Calculated properties

Q: What does r2SCAN on HSE06 geometries give for a Sn-for-Hf substitution next to a Ca-for-Hf substitution (Sn(Hf)–Ca(Hf)) in monoclinic hafnia (space group #14) (charge -1, spin 1/2, about C1 symmetry, nucleus: O with 1 O at 2.16 Å and 3 Hf at 2.16 to 2.18 Å, 2.16 Å from the atom with the most spin) (remark: this charge is never the stable one)?
A: The ¹⁷O NQCC is -7.22 MHz and the spin-up minus spin-down electron count in the atom's Voronoi cell is 0.474 electrons.

Task: estimate the r2SCAN on HSE06 geometries result for Zr on Y's site next to interstitial O in cubic Y2O3 (space group Ia-3) (charge 0, spin 1/2, on the Y site with 6 O at a mean 2.28 Å, about C1 symmetry, nucleus: O with 1 O at 2.17 Å, 1 Zr at 2.20 Å and 3 Y at 2.27 to 2.48 Å, 2.17 Å from the atom with the most spin) (remark: this charge is never the stable one).
Answer: ¹⁷O NQCC -4.88 MHz and spin-up minus spin-down electron count in the atom's Voronoi cell 0.346 electrons

Task: estimate the r2SCAN on HSE06 geometries result for H in an interstitial position next to an Y-for-Al substitution (H(i)–Y(Al)) in alpha-aluminum oxide (charge 0, spin 1/2, about C1 symmetry, nucleus: O with 4 Al at 1.87 to 2.01 Å and 1 H at 2.01 Å, 2.01 Å from the atom with the most spin) (remark: this charge is never the stable one).
Answer: ¹⁷O NQCC 2.04 MHz and spin-up minus spin-down electron count in the atom's Voronoi cell 0.056 electrons

Q: What does r2SCAN on HSE06 geometries give for a Sr-for-Zr substitution next to a Si-for-Zr substitution (Sr(Zr)–Si(Zr)) in monoclinic zirconium dioxide (space group #14) (charge -1, spin 1/2, about C1 symmetry, nucleus: O with 1 Si at 1.69 Å, 1 Zr at 2.18 Å and 1 Sr at 2.56 Å, 2.11 Å from the atom with the most spin) (remark: this charge is never the stable one)?
A: The ¹⁷O NQCC is 5.35 MHz and the spin-up minus spin-down electron count in the atom's Voronoi cell is 0.306 electrons.

Q: What does r2SCAN on HSE06 geometries give for an Y-for-Hf substitution next to a N-for-O substitution (Y(Hf)–N(O)) in tetragonal hafnium orthosilicate (space group #141) (charge 0, spin 1, about Cs symmetry, nucleus: O with 1 Si at 1.58 Å, 1 Hf at 2.13 Å and 1 Y at 2.38 Å, 2.61 Å from the atom with the most spin)?
A: The ¹⁷O NQCC is -2.88 MHz and the spin-up minus spin-down electron count in the atom's Voronoi cell is 0.048 electrons.

Q: What does DD-PBE0 on HSE06 geometries give for a Mn-for-Hf substitution (Mn(Hf)) in HZO (space group #7) (polar orthorhombic phase, Hf and Zr in alternate (001) planes, charge -1, spin 2, about C1 symmetry, nucleus: O with 1 Mn at 1.97 Å, 1 Hf at 2.07 Å and 1 Zr at 2.20 Å, 1.97 Å from the atom with the most spin) (remark: the sign means little, as η is near 1)?
A: The ¹⁷O NQCC is -3.31 MHz.

Task: estimate the r2SCAN on HSE06 geometries result for F on O's site next to S on O's site in α-quartz SiO2 (space group P3221) (charge 0, spin 1/2, about C1 symmetry, nucleus: O with 2 Si at 1.62 to 1.64 Å, 1.64 Å from the atom with the most spin) (remark: this charge is never the stable one).
Answer: ¹⁷O NQCC -4.48 MHz and spin-up minus spin-down electron count in the atom's Voronoi cell 0.063 electrons

Q: What does DD-PBE0 on HSE06 geometries give for Ca on Ga's site next to a vacancy of Ga in β-Ga2O3 (space group C2/m) (charge -1, spin 1/2, on the Ga site with 4 O at a mean 1.84 Å and the Ga site with 6 O at a mean 2.00 Å, about C1 symmetry, nucleus: O with 1 O at 1.30 Å, 1 Ga at 2.18 Å and 1 Ca at 2.37 Å, with the most spin) (remark: the sign means little, as η is near 1)?
A: The ¹⁷O NQCC is 15.1 MHz.

Q: What does r2SCAN on HSE06 geometries give for a Mg vacancy next to a F-for-O substitution (V(Mg)–F(O)) in magnesia (charge +1, spin 1, about Cs symmetry, nucleus: O with 6 Mg at 2.06 to 2.14 Å, 2.94 Å from the atom with the most spin, mean of 3 alike) (remark: HSE06, which gave the structure, may spread the hole too far)?
A: The ¹⁷O NQCC is -0.75 MHz and the spin-up minus spin-down electron count in the atom's Voronoi cell is 0.036 electrons.